r2SCAN+rVV10 predicts that NpOBr (P4/nmm) has an electron effective mass of 5.00 mₑ.